Calculated properties

HfNbCN (R3m, no. 160), (112̄0) surface plane, t_film = 9.5 Å
functional: DFT (r2SCAN)
computed energy band gap: 0.0 eV

GST (Cm, no. 8), (0 1 0) surface plane, t_film = 12.0 Å
functional: WC
remark: doubtful: it includes the strain energy of another functional's geometry
surface energy σ: 0.3 J/m2